| formula | symmetry | method | volume per atom [Å3/atom] |
|---|---|---|---|
| rhombohedral Ra4CaHf5O15 | R-3m | r²SCAN | 14.7 |
| Nb2BS | P63/mmc | r2SCAN+D4 | 14.1 |
| orthorhombic Rb3TaSe4 | Pnma | r2SCAN+rVV10 | 34.8 |
| monoclinic Ta4CN | C2/m | r²SCAN | 13.6 |